First-principles data

According to DFT (PBEsol), CCuInTb$_{2}$ in P4/mmm, No. 123 has a magnetic moment of 2.5 μB per atom.
At the hybrid DFT (HSE06) level, BeCd2SSe2 in Imm2 shows a density of 5.018 g/cm³, a mean distance to the nearest neighbour of 2.422 Å, a lattice constant a of 3.938 Å, a lattice constant b of 3.998 Å, a lattice constant c of 17.82 Å and a mean distance from Cd to its 4 nearest neighbours of 2.601 Å.